Task: estimate the ωB97M-V//ωB97X-D3(BJ) result for the product complex of the gas-phase ligand exchange RhCl(CO)2 + AlH3 → RhH(CO)2 + AlH2Cl (singlet) (remark: not checked against measurements).
Answer: 298 K enthalpy referenced to the isolated reactants -286.4 kJ/mol

Task: estimate the B2GP-PLYP-D3(BJ)//ωB97X-D3(BJ) result for the gas-phase dissociation Al2Me6 → AlMe3 + AlMe3 (remark: not checked against measurements).
Answer: ΔE_diss(0 K) 0.83 eV

Task: estimate the r2SCAN+rVV10 result for Ce-substituted ZrO2 with the tetragonal P42/nmc structure and an Ce cation fraction of 6.25% (epitaxially strained to the (111) plane of the polar phase at -2% biaxial strain, in its own lowest-energy orientation, single Zr30Ce2O64 SQS).
Answer: V/N_cation 33.75 Å^3 and half the trace of the in-plane stress tensor (tensile positive) -3.3 GPa

Q: What does r²SCAN give for an α-In2Se3-type monolayer of Ga2Se3 (at -2% biaxial strain, in a form with sixfold metals and the middle anion centred (AbCaB), on the polar form's lattice) (remark: not checked against measurements)?
A: The relative energy (polar phase set to zero) is 427.48 meV per 5-atom cell.

Task: estimate the B3LYP-D4/C-PCM result for Si–C bond cleavage in the SiC or SiCO cluster model Si(CH2SiH3)(OH)2-CH2SiH3 by HF2⁻ in aqueous solution (explicit solvation by 3 further H2O, 1 mol dm⁻³ etchant, by an associative mechanism) (remark: this method missed its lab check).
Answer: G(top) − G(bottom) at 25 °C for the two points that set the ωB97M-V barrier 170.2 kJ/mol

Q: What does rev-vdW-DF2//r2SCAN+rVV10 give for the reaction HCl(g) → HCl(surface, split or whole) on pristine monoclinic ZrO2(-111) slab after adding 0.8 HCl per nm² as adsorbate (1.33 nm² surface cell) (remark: not checked against measurements)?
A: The average reaction energy from zero to this coverage is -1.88 eV.

Task: estimate the optB88-vdW//r2SCAN+rVV10 result for the reaction [C5H7O2]* + Mo(MeCp)(CO)2(NO) → [C5H7O2]Mo(MeCp)(CO)(NO)* + CO (Mo(MeCp)(CO)2(NO) = dicarbonyl(methylcyclopentadienyl)(nitrosyl)molybdenum) at a full inhibitor layer of acetylacetone (enol) (bound by Hacac + OH* → C5H7O2* + H2O; 3.6 per nm²), less one molecule per cell, on amorphous Al2O3 with 7.2 OH per nm² (1.11 nm² cell) (remark: not checked against measurements; one patch of a glass that a learned potential made; the slab has a lower form).
Answer: reaction energy to the adsorbed products, relative to the separated reactants 1.20 eV and ΔE_rxn (separated reactants → separated products) 1.26 eV

Q: What does rev-vdW-DF2 on r2SCAN+rVV10 geometries give for one NH3 molecule in amorphous SiO2 (OH/Si = 1/6, modeled as Si36O75H6) (at the bottleneck of one simulation cell, within a ring of 11 Si and 11 O, centered 2.04 Å from the nearest atom of the unperturbed glass, shortest contact H···O 2.18 Å) (remark: not checked against measurements; the glass is a bond-switching model; one of the path's saddles is unconfirmed, so the barrier may be too low; a lower path may be missing)?
A: The energy barrier for permeation from the gas phase to the highest saddle point on the most favourable path through the glass is 0.00 eV and the diffusion activation energy E_D (maximum along the most favourable pathway through the glass, measured from the most stable site) is 0.84 eV.

Task: estimate the HSE06 result for a B dopant on a Si site adjacent to a B dopant on a Si site in α-quartz SiO2 (charge -1, spin 1/2, about C1 symmetry, nucleus: B with 4 O at 1.42 to 1.61 Å, part of the defect, 1.61 Å from the atom with the most spin).
Answer: ¹¹B quadrupolar coupling constant C_Q 1.33 MHz, asymmetry parameter of the electric-field-gradient (EFG) tensor 0.28, integrated spin magnetization in the atom's Voronoi volume -0.011 electrons, integrated s spin density inside the atomic PAW sphere -0.003 electrons and spin-up minus spin-down p occupation in the atom's PAW sphere -0.011 electrons

Q: What does r2SCAN+rVV10//rev-vdW-DF2 give for BBB_ad → B2_ad + B_ad on δ-Ni2Si (100) (Ni-terminated, axes b < a < c) (remark: not checked against measurements)?
A: The ΔE of reaction with adsorbates at infinite separation is 0.40 eV.

Task: estimate the r2SCAN ΔSCF on r2SCAN+rVV10 geometries result for a surface W atom (bonded to 10 W, and to 2 N of the adsorbate; level with the adsorbate-free surface's top heavy atom; one of 2 alike) beside reacted N2O (split into N2 (on W) and O (on W)) on clean W(110) (adsorption density 0.88 nm⁻²) (remark: its lab check passed, but had no case like this; other products may be lower).
Answer: W 4f7/2 XPS peak position on a Fermi-referenced binding-energy scale calibrated with one measured line 31.46 eV, W 4f7/2 CLS relative to the substrate component 0.07 eV, W 4f7/2 initial-state shift vs. the substrate line 0.26 eV and final-state (screening) contribution to the W 4f7/2 binding energy shift from the substrate line -0.19 eV

Task: estimate the ωB97M-V//ωB97X-D3(BJ) result for an intermediate of the gas-phase oxidative addition Ru(C2H5)Cp(CO) + H2 → RuH2(C2H5)Cp(CO) (on the singlet surface, new bonds made with the old ones still present) (remark: not checked against measurements).
Answer: 298 K enthalpy referenced to the isolated reactants -37.7 kJ/mol

Task: estimate the r²SCAN result for solute chlorine at the asymmetric (10 -6 -4 1)/(8 -6 -2 -9) interface between two hcp ruthenium grains misoriented by 70° (minimum-energy arrangement found, solute density 7.94 atoms nm⁻²) (remark: not checked against measurements; the solute changed the boundary's structure; a lower structure may exist).
Answer: segregation energy per solute, mean, from its most favourable site in bulk Ru (negative if bound) -4.05 eV

Q: What does PBEsol on HSE06 geometries give for an O dangling bond (backed by one Si) (charge -1; 5.5 Å into the amorphous SiO2 from the interface; nearest its centre are O at 0.0 Å, Si at 1.5 Å and O at 2.7 Å) in a stack of structural model 3 of SiO2 on (001)-oriented Si (remark: atoms' shifts narrowly missed their lab check; one small model of the interface)?
A: The initial-state Si 2p BE with the defect minus that without it, for one atom 3.6 Å from the defect center is -0.91 eV, the initial-state Si 2p BE with the defect minus that without it, for one atom 3.8 Å from the defect center is -0.84 eV, the initial-state O 1s BE with the defect minus that without it, for one atom 3.9 Å from the defect center is -0.77 eV, the initial-state O 1s BE with the defect minus that without it, for one atom 4.0 Å from the defect center is -0.67 eV and the initial-state O 1s BE with the defect minus that without it, for one atom 4.2 Å from the defect center is -0.76 eV.

Q: What does HSE06 on r2SCAN geometries give for an ordered alloy with Sn substituting for 1 of 32 Si atoms in Si (space group Fd-3m) (electrically neutral I-43m cell of Si31Sn, tensile test along [111], fully relaxed apart from the imposed strain) (remark: on a coarse k-mesh that may miss the band edges)?
A: The bandgap between the highest occupied and lowest unoccupied states at the maximum of the r2SCAN stress–strain curve (zero if the guest species contributes free carriers) is 0.00 eV.

Q: What does detailed balance with unit sticking on r2SCAN+rVV10//rev-vdW-DF2 give for adsorbed AlCl2F on Al/Ni-terminated NiAl(110) (remark: the same calculation in rev-vdW-DF2 missed its lab check on binding energies)?
A: The log10 of the thermal desorption rate constant k_des in s⁻¹ at 200 °C is -3.5, the log10 of the thermal desorption rate constant k_des in s⁻¹ at 300 °C is 0.0 and the log10 of the thermal desorption rate constant k_des in s⁻¹ at 400 °C is 2.5.